[DFT (r2SCAN)] Sc₄Ni₃Al₁₆ (P4/mmm, No. 123), (110)-oriented surface, spin-paired calculation: surface formation energy = 1.51 J m⁻²
[DFT (r2SCAN)] YGa₃N₄ (Cm, No. 8): κL along the highest-κ direction at 300 K (r2SCAN, BTE) = 35.27 W/m·K
[Boltzmann equation in the hybrid HSE06] FeO (C2/c, No. 15), temperature: 300, grain: 1: mean relative phonon linewidth at 300 K (BTE, HSE06) = 4.10 %, HSE06 BTE fraction of phonon thermal conductivity arising from intermode tunneling at 300 K = 4.42 %
[strained cells' stresses (r2SCAN+rVV10)] Pb₂Bi₂O₂S₃ (C2/m, No. 12): AMSET input longitudinal modulus = 81 GPa
[r2SCANh] Cu2HgSiTeS3 (Cm): magnetic moment per atom = 0.00 μB per atom
[DFT (r2SCAN)] HfGe2O6 (C2/c): magnetic moment per atom = 0.00 μB per atom
[r2SCAN+rVV10, harmonic] SrIn2As2 (P63/mmc): minimum r2SCAN phonon frequency at cell-doubling zone-boundary points (negative if imaginary) = 21 cm^-1, r2SCAN wavenumber of the highest optical mode at Γ excluding the non-analytical term = 212 cm^-1, softest optical mode frequency at the Γ point (r2SCAN, negative for an unstable mode) = 32 cm^-1, average phonon frequency (r2SCAN) = 130 cm^-1, E_ZPE (r2SCAN) = 24.1 meV per atom, upper-to-lower edge frequency ratio of the lowest phonon band gap from dispersion-corrected r2SCAN (1 if no gap) = 1.04
[DFT (r2SCAN)] Sr₃In₂P₄ (Pnnm, No. 58): density ρ = 4.20 g/cc, energy above the convex hull of competing phases = -14 meV per atom, cohesion energy = 3.66 eV/atom; vs experiment: density = 4.28 g/cm³ (orthorhombic, X-ray density)
[phonons at Γ and the response to a field (r2SCAN)] Cd₂Si₂SbAs₃ (C2, No. 5): AMSET input static dielectric constant ε0 = 14.8, effective polar optical phonon energy = 23 meV
[DFT (r2SCAN)] CdZn₃Te₄ (I4̄2m, No. 121), (001)-oriented surface: surface formation energy = 0.40 J m⁻²
[DFT (r2SCAN)] Co2TaAl (Fm-3m): compression modulus = 215 GPa
[r2SCAN+U] MgCrF₆ (R3̄, No. 148): density ρ = 3.29 g/cc, energy above the convex hull of competing phases = -41 meV per atom
[DFT (r2SCAN)] CuZn₂AlSe₄ (I4̄2m, No. 121): high-frequency dielectric constant ε∞ (r2SCAN) = 6.71
[r2SCAN, intrinsic part, bands filled at 300 K] YTeSe (C2/m, No. 12): σSH (r2SCAN, spin ∥ spin current) = 3 ħ/e S/cm, r2SCAN SHC = 2 ħ/e S/cm
[hybrid DFT (HSE06)] Ti₂VO₄ (Fdd2, No. 43), temperature: 300 (remark: without scattering by spins): maximum directional lattice thermal conductivity κ_lat at T = 300 K (BTE with HSE06 force constants) = 12.59 W/m·K, mean lattice contribution to the thermal conductivity at 300 K with all elements monoisotopic (Boltzmann equation, HSE06) = 9.96 W/m·K, phonon thermal conductivity along a at 300 K from the BTE with HSE06 force constants = 9.31 W/m·K, HSE06 phonon thermal conductivity in the b direction at 300 K from Boltzmann transport theory = 7.83 W/m·K, phonon thermal conductivity along c at 300 K from Boltzmann transport calculations with the HSE06 hybrid functional = 12.59 W/m·K
[DFT (r2SCAN)] KAsO₃ (P1̄, No. 2): κL along the highest-κ direction at 300 K (r2SCAN, BTE) = 0.66 W/m·K